{"formula": "AlIn5N6", "sg": "R3", "xc": "r2SCAN meta-GGA", "Hill shear modulus [GPa]": 65.53, "E_VRH [GPa]": 171.4, "single-crystal elastic constant C11 [GPa]": 244.7, "single-crystal elastic constant C12 [GPa]": 113.1, "single-crystal elastic constant C13 [GPa]": 93.78}
{"formula": "Nb2VMo", "sg": "Fm-3m", "xc": "MACE-MPA-0 (machine-learned potential)", "Hill shear modulus [GPa]": 30.61, "E_VRH [GPa]": 87.17, "single-crystal elastic constant C11 [GPa]": 330.4, "single-crystal elastic constant C12 [GPa]": 120.8, "single-crystal elastic constant C44 [GPa]": 8.87, "Poisson's ratio (Voigt–Reuss–Hill average)": 0.424}
{"formula": "Al2B3N4P", "sg": "Imm2", "xc": "PET-OMAD-S (machine-learned potential)", "Hill shear modulus [GPa]": 157.6, "E_VRH [GPa]": 384.6, "Poisson's ratio (Voigt–Reuss–Hill average)": 0.220, "empirically estimated Vickers hardness [GPa]": 23.80, "aggregate compressional wave velocity V_P [km s⁻¹]": 11.54, "v_t (polycrystal) [km s⁻¹]": 6.916}
{"formula": "Al4 Ga1 P5", "sg": "I-4m2", "xc": "GFN1-xTB (tight binding)", "Hill shear modulus [GPa]": 37.92, "E_VRH [GPa]": 95.91, "single-crystal elastic constant C11 [GPa]": 126.0, "single-crystal elastic constant C12 [GPa]": 26.84, "single-crystal elastic constant C13 [GPa]": 50.95, "single-crystal elastic constant C33 [GPa]": 101.3}
{"formula": "LaAg5", "sg": "F-43m", "xc": "MACE-MPA-0 (machine-learned potential)", "Hill shear modulus [GPa]": 24.78, "E_VRH [GPa]": 66.50, "single-crystal elastic constant C11 [GPa]": 95.37, "single-crystal elastic constant C12 [GPa]": 57.30, "single-crystal elastic constant C44 [GPa]": 29.57, "Poisson's ratio (Voigt–Reuss–Hill average)": 0.342}
{"formula": "Mn1 Ni5", "sg": "P-6m2", "xc": "PET-OMat-S (machine-learned potential)", "Hill shear modulus [GPa]": 80.51, "E_VRH [GPa]": 212.2, "single-crystal elastic constant C11 [GPa]": 327.9, "single-crystal elastic constant C12 [GPa]": 158.3, "single-crystal elastic constant C13 [GPa]": 106.8, "single-crystal elastic constant C33 [GPa]": 348.2}
{"formula": "Li1 O6 Rb5", "sg": "Imm2", "xc": "MACE-MPA-0 (machine-learned potential)", "Hill shear modulus [GPa]": 5.76, "E_VRH [GPa]": 15.90, "highest Γ-point phonon frequency of the simulation cell [1/cm]": 785.0, "Poisson's ratio (Voigt–Reuss–Hill average)": 0.380, "aggregate compressional wave velocity V_P [km s⁻¹]": 2.967, "v_t (polycrystal) [km s⁻¹]": 1.304}
{"formula": "Cu2 Ta1 Ti1", "sg": "Pmmm", "xc": "PET-OMAD-S (machine-learned potential)", "Hill shear modulus [GPa]": 52.35, "E_VRH [GPa]": 140.6, "Poisson's ratio (Voigt–Reuss–Hill average)": 0.343, "aggregate compressional wave velocity V_P [km s⁻¹]": 4.567, "v_t (polycrystal) [km s⁻¹]": 2.232, "Debye temperature from elastic constants [K]": 309.3}
{"formula": "CdHg6S7", "sg": "R3m", "xc": "DFT (PBEsol)", "Hill shear modulus [GPa]": 15.99, "E_VRH [GPa]": 44.08, "single-crystal elastic constant C11 [GPa]": 88.09, "single-crystal elastic constant C12 [GPa]": 49.75, "single-crystal elastic constant C13 [GPa]": 43.97, "single-crystal elastic constant C33 [GPa]": 92.99}
{"formula": "Au3 F2 H4 Na3", "sg": "Cm", "xc": "r2SCAN meta-GGA", "Hill shear modulus [GPa]": 7.97, "E_VRH [GPa]": 21.70, "Poisson's ratio (Voigt–Reuss–Hill average)": 0.362, "aggregate compressional wave velocity V_P [km s⁻¹]": 2.386, "v_t (polycrystal) [km s⁻¹]": 1.110}
{"formula": "Hg4BeS4Se", "sg": "R3m", "xc": "DFT (PBEsol)", "Hill shear modulus [GPa]": 17.77, "E_VRH [GPa]": 48.62, "single-crystal elastic constant C11 [GPa]": 81.39, "single-crystal elastic constant C12 [GPa]": 44.65, "single-crystal elastic constant C13 [GPa]": 48.50, "single-crystal elastic constant C33 [GPa]": 116.0}
{"formula": "C2 Ge5 Si3", "sg": "R3m", "xc": "PET-MAD-S 1.6 (machine-learned potential)", "Hill shear modulus [GPa]": 57.38, "E_VRH [GPa]": 144.2, "single-crystal elastic constant C11 [GPa]": 167.0, "single-crystal elastic constant C12 [GPa]": 49.05, "single-crystal elastic constant C13 [GPa]": 59.18, "single-crystal elastic constant C33 [GPa]": 232.3}
{"formula": "Hf1 S2 Te2 W1", "sg": "P-6m2", "xc": "DFT-LDA", "Hill shear modulus [GPa]": 27.56, "E_VRH [GPa]": 69.93, "single-crystal elastic constant C11 [GPa]": 148.1, "single-crystal elastic constant C12 [GPa]": 46.73, "single-crystal elastic constant C13 [GPa]": 19.03, "single-crystal elastic constant C33 [GPa]": 53.65}
{"formula": "As2 In4 P1 Sb1", "sg": "P-4m2", "xc": "DFT (PBEsol)", "Hill shear modulus [GPa]": 24.73, "E_VRH [GPa]": 64.37, "single-crystal elastic constant C11 [GPa]": 91.16, "single-crystal elastic constant C12 [GPa]": 28.16, "single-crystal elastic constant C13 [GPa]": 42.89, "single-crystal elastic constant C33 [GPa]": 75.52}
{"formula": "Pb4 S1 Se3", "sg": "P4/mmm", "xc": "r2SCAN meta-GGA", "Hill shear modulus [GPa]": 30.01, "E_VRH [GPa]": 75.72, "single-crystal elastic constant C11 [GPa]": 92.19, "single-crystal elastic constant C12 [GPa]": 54.59, "single-crystal elastic constant C13 [GPa]": 14.12}
{"formula": "Ag1 Mo2 Pt1", "sg": "Pmm2", "xc": "SevenNet-0 (machine-learned potential)", "Hill shear modulus [GPa]": 36.93, "E_VRH [GPa]": 105.2, "Poisson's ratio (Voigt–Reuss–Hill average)": 0.424, "aggregate compressional wave velocity V_P [km s⁻¹]": 4.634, "v_t (polycrystal) [km s⁻¹]": 1.687, "Debye temperature from elastic constants [K]": 227.2}